Calculated properties

amorphous indium-gallium oxide (1:2 In:Ga), O atom (neighbours Ga at 1.82 Å (which has 4 O), Ga at 1.87 Å (4 O), In at 2.14 Å (5 O)), quenched, defect-free, sample ID 7, 1 eV broadening applied, energy calibrant: measured ZnO peak
functional: r2SCAN with half a core hole
remark: not checked against measurements; a learned potential made the glass
O K-edge XANES peak height (absolute cross section, peak 1 of 2): 1.11 Mb
O K-edge XAS intensity at the top of peak 2 of 2 (as a cross section): 1.19 Mb

an O vacancy with added H near the interface of amorphous Al2O3 on amorphous SiO2, 1.2 Å into the amorphous Al2O3 from interface 2
functional: HISS
remark: one site in one model; a metastable level in HSE06; the passivant doesn't stay bonded at the defect; includes a wider rearrangement of the stack; an unsure charge correction; the same calculation in HSE06 missed its lab check
E(+3/+2) − EV, with EV of amorphous Al2O3: 3.84 eV

Si–O bond cleavage in SiF3-OSi(OH)3 (a cluster model of SiO2) by HF2⁻ in aqueous solution, microsolvated by 2 extra waters, 1 mol/L etchant, associative route
functional: LC-ωPBE-D3(BJ)/SMD//B3LYP-D4
remark: this method missed its lab check
ΔG‡(25 °C, largest rise from reactants or any earlier minimum): 31.6 kJ mol⁻¹
lg(k/s⁻¹) per bond from Eyring theory at 25 °C and c(etchant) = 1 mol/L: 7.3

CMo2 (space group Pbcn), O_i migration
functional: RPBE on rescaled r2SCAN geometries
remark: not checked against measurements; the lowest interstitial has a host atom off its site, which may take a high barrier to reach; in the undisturbed crystal it would dissolve less, bind to vacancies more strongly and perhaps move faster; reaching this path from the most stable site may cost more
3D migration energy barrier Em without zero-point correction: 1.94 eV
3D diffusion barrier with r2SCAN zero-point correction: 1.91 eV

non-crystalline In–Ga–Zn oxide with [In]:[Ga]:[Zn] = 1:3:6, nearest metal to an H on metal at an O vacancy holding two H (charge +2)
functional: r2SCAN ΔSCF
remark: not checked against measurements; a learned potential made the glass; without the cell's charged background, about 0.2 eV higher per unit of positive charge; some sites aren't minima in HSE06; some sites include a lasting rearrangement of the glass
mean Ga 2p core-level binding-energy shift over 6 Ga sites (relative to the Ga mean in the defect-free film): 0.40 eV
Ga 2p binding energy minus its mean value in the defect-free film (minimum over 6 Ga sites): 0.13 eV
maximum ΔEB(Ga 2p) over 6 Ga-occupied sites, referenced to the mean for Ga in the defect-free film: 0.67 eV

w-AlN, complex of a Li-on-Al substitution and a Zn-on-Al substitution (Li_Al–Zn_Al), charge -1, spin 1, about Cs symmetry, nucleus: N with 3 Al at 1.90 to 1.91 Å and 1 Li at 2.23 Å, with the most spin
functional: PBEsol on HSE06 geometries
isotropic hyperfine parameter A_iso of ¹⁴N: 6.42 MHz
axial part b of the ¹⁴N hyperfine interaction (A∥ = a_iso + 2b): 13.0 MHz
CQ(¹⁴N): 3.97 MHz
Voronoi spin population of the atom: 0.565 electrons

unsupported 6-cation-layer slab model of the rutile (P42/mnm) GeO2 (110) surface, 2×1 cell, bare, doped with 2 N for O and 1 O vacancy per 36 Å² cell, dopants in the outermost cation layer
functional: r2SCAN+rVV10
remark: not checked against measurements
average number of cations coordinated to N: 3
mean N bond distance: 1.870 Å
average net Bader charge per N atom: -1.50 e
distance between the two closest N atoms: 3.60 Å
distance from the O vacancy to the nearest N atom: 2.60 Å
mean bond-vector change far from the dopant atoms: 0.00 Å

C (space group Fd-3m), complex of S on a lattice site and an interstitial H atom (S_C–H_i), most stable configuration of each charge state
functional: DD-r2SCAN
minimum principal component of the elastic dipole tensor for q = 0 (positive = expansive): 16.9 eV
median of the three elastic dipole tensor eigenvalues for the defect with charge 0 (positive when the crystal tends to expand): 24.9 eV
largest principal value of the elastic dipole tensor in charge state 0 (positive for lattice expansion): 50.4 eV

GaN (0001) face bearing H2O on one in four first-layer Ga atoms and OH on all the others, once it has adsorbed 5.7 HCl/nm², 1.05 nm² supercell
functional: HSE06//r2SCAN+rVV10
remark: a rebuilt layer, which a real surface needn't reach; the polar slab has an unscreened field; the starting surface has a lower form
vacuum-level shift ΔE_vac from the unmodified surface, with the slab-interior potential as reference: 1.42 eV

Pb adatom on Pt(111)
functional: transition-state theory on PBEsol with r2SCAN+rVV10's prefactor
remark: the same calculation in r2SCAN+rVV10 missed its lab check on barriers
k_hop per path along the easiest direction (T = 25 °C): 6.4e+09 s⁻¹
k_hop per path along the easiest direction (T = 100 °C): 1.8e+10 s⁻¹

vacancy-compensated Ho-doped Pca2₁ HfO2, Ho on 12.5% of cation sites and vacancies on 3.12% of O sites, 0 GPa, Hf28Ho4O62 quasirandom supercell, single configuration
functional: DFT-HSE06
remark: not checked against measurements
a-axis lattice constant: 5.260 Å
unit-cell dimension along the b axis: 5.073 Å
lattice parameter c: 5.124 Å

baddeleyite-type HfO2, complex of a La-on-Hf substitution and an interstitial Li atom (La_Hf–Li_i), charge +2, spin 1, about C1 symmetry, nucleus: O with 2 Hf at 2.05 to 2.10 Å, 1 O at 2.10 Å and 1 La at 2.35 Å, 3.31 Å from the atom with the most spin
functional: r2SCAN on HSE06 geometries
remark: in a test radical the isotropic part was over 25% off the all-electron value
isotropic hyperfine parameter a for ¹⁷O: -38.3 MHz
A_dip(¹⁷O) (A∥ = A_iso + 2A_dip): -37.7 MHz

pre-reaction complex of the gas-phase ligand exchange ScBr3 + SiH2Cl2 → ScHBr2 + SiHBrCl2, spin singlet
functional: ωB97X-D3(BJ)
distance between the Si and Br atoms that become bonded in the reaction: 3.43 Å
MBO of the Si–Br bond that forms in the reaction: 0.07

Ge(110) surface with its remaining dangling bonds terminated by H, reaction CH3* + H* → CH4(g) (recombinative desorption) at two top atoms that face each other across a trough (Ge-CH3 and Sn-H), 1.36 nm² supercell
functional: r2SCAN+rVV10
ZPE correction to Ea (initial state of the path as reference): -0.09 eV
ΔZPE of reaction (to separated products): 0.04 eV

amorphous In-Ga oxide (In:Ga = 1:5), O atom (bonded to 3 Ga; 2.68 Å from the defect) at an O vacancy with two H 3.9 and 4.1 Å away (charge 0; as two H on metals; the missing O was bonded to 3 Ga; the metals nearest to the vacant site are Ga at 2.1 Å, Ga at 2.1 Å, Ga at 2.8 Å, Ga at 2.9 Å and Ga at 2.9 Å)
functional: DFT-r2SCAN
remark: not checked against measurements; a learned potential made the glass; includes a lasting rearrangement of the glass; with the core hole its sign may differ
initial-state contribution to the O 1s binding energy shift from the average over O atoms in the defect-free film: 0.20 eV
initial-state oxygen 1s core-electron binding energy minus that of the same atom without the defect: 0.26 eV

amorphous Ga-Zn oxide (Ga:Zn = 1:1), O atom (neighbours Ga at 1.81 Å (which has 4 O), Ga at 1.85 Å (4 O), Zn at 1.98 Å (5 O)), defect-free, quenched sample 1, 1 eV broadening, energy scale calibrated to ZnO's measured peak
functional: LAK with a full core hole on r2SCAN geometries
remark: such values missed their lab check; a learned potential made the glass
O K-edge XANES onset energy at σ = 0.25 Mb: 532.45 eV
O K-edge XAS centroid (528–548 eV): 538.68 eV
energy of the 1st of 2 peaks in the oxygen K-edge X-ray absorption spectrum: 536.7 eV
O K-edge NEXAFS peak energy (2nd peak out of 2): 540.5 eV

CH2C(O)CHC(CH2)O* + O* → CH2C(O)CHC(CH)O* + OH* on Rh(100)
functional: rev-vdW-DF2
C–H distance in the transition state, breaking bond: 1.52 Å
H···O distance in the TS geometry (bond making): 1.16 Å
magnitude of the TS imaginary frequency with the slab atoms held fixed: 1198 cm^-1
net Bader charge of the adsorbate at the transition state: -1.54 e
ΔE_ZPE‡ for the forward reaction: -0.15 eV

amorphous Ga-Zn oxide (Ga:Zn = 1:2), Zn atom (bonded to 4 O; 2.40 Å from the defect) at interstitial H (charge +1; as a hydroxyl; nearest metals Zn at 2.3 Å, Zn at 2.4 Å, Ga at 2.5 Å, Zn at 2.8 Å and Zn at 3.0 Å)
functional: DFT-r2SCAN
remark: not checked against measurements; a learned potential made the glass; without the cell's charged background, about 0.2 eV higher per unit of positive charge; with the core hole its sign may differ
initial-state contribution to the Zn 1s binding energy shift from the average over Zn atoms in the defect-free film: -0.09 eV
initial-state zinc 1s core-electron binding energy minus that of the same atom without the defect: -0.05 eV

rock-salt MgO with 2 Hf for Mg and 2 Mg vacancies in 16 formula units, lowest arrangement found, stress-free, space group C2/m, pseudocubic axes a ≤ b ≤ c
functional: DFT (LDA)
remark: the same calculation in PBEsol on the r2SCAN+rVV10 structure missed its lab check
ε∞ along a: 3.43
clamped-ion permittivity along the b axis: 3.42
clamped-ion dielectric constant in the c direction: 3.42

α-cristobalite SiO2(101) with 4.9 single silanols per nm², then modified (added HF: 3.7 per nm²), recoil ejection of HF from the surface, kick along the outward normal to the group HF as a whole, which has no covalent bonds to the surface and whose F lies 0.45 Å below the highest atom, 1.63 nm² cell at 0 K, one trajectory after a recoil of 1.359 eV
functional: r2SCAN molecular dynamics
remark: may be off, as the trajectory didn't conserve energy well
emission angle θ with respect to the surface normal as the FH(OH2) comes clear: 19 deg
surface-parallel component of the FH(OH2) translational energy at escape: 0.01 eV
internal (rotational + vibrational) kinetic energy of the ejected FH(OH2) as it comes clear: 0.06 eV
Ek(slab) when the FH(OH2) gets clear of the surface: 0.15 eV
maximum atomic displacement in the slab as the FH(OH2) clears the surface: 3.30 Å

bare Cu(111), N atom (bonded to 2 C and Ge, and to Cu of the surface) of intact adsorbed Ge(NMe2)4, coverage 1.14 per nm²
functional: r2SCAN ΔSCF on r2SCAN+rVV10 geometries
remark: not checked against measurements; the hole is probably overscreened in this small cell
core-level N 1s binding-energy shift (relative to N bonded to 2 C and Ge in gaseous Ge(NMe2)4, after adding the adsorbate-free surface's work function): 0.61 eV
final-state (screening) part of the N 1s shift (relative to N bonded to 2 C and Ge in gaseous Ge(NMe2)4, after adding the adsorbate-free surface's work function): -2.14 eV

H_i in a-In-Si-O (In:Si = 5:1), 155-atom supercell, sample 5
functional: DD-PBE0 + transition-state theory with r2SCAN prefactors
remark: a learned potential made the glass; the activation energy is too high, to judge by measurements on In-Ga-Zn oxides
activation energy of the defect diffusion coefficient, charge +1, 100–400 °C: 1.17 eV
Arrhenius pre-exponential of the diffusivity as log10(D0 in cm²/s), q = +1, T = 100–400 °C: -1.3

the reaction Mo(CH3C(CH2)(CH3)N)((CH3)3CN)* → Mo((CH3)3CN)* + CH3C(CH2)(CH3)N* on Si-terminated Mo5Si3(110)
functional: rev-vdW-DF2
remark: this method missed its lab check
ETS − EIS, with the adsorbed reactant as initial state: 1.18 eV

cubic GaP, complex of a Mg-on-Ga substitution and a S-on-P substitution (Mg_Ga–S_P), charge 0, atom: S with 3 Ga at 2.41 Å and 1 Mg at 2.47 Å, part of the defect
functional: PBEsol ΔSCF on r2SCAN geometries
remark: such values missed their lab check, which had only other elements; one k-point can split like atoms by about 0.3 eV
S 2p BE shift referenced to the sulfur-on-phosphorus defect with charge +1: -0.45 eV